First-principles data

wurtzite gallium nitride (P6_3mc), nitrogen vacancy adjacent to beryllium substituting for gallium, charge +1, spin 1/2, about C3v symmetry, nucleus: Ga with 3 N at 1.90 to 1.91 Å, with the most spin, mean of 3 alike / DD-PBE0 on HSE06 geometries (remark: this charge is never the stable one) / nuclear quadrupole coupling constant (NQCC) of gallium-69 76.5 MHz / atomic spin population (Voronoi partitioning) 0.189 electrons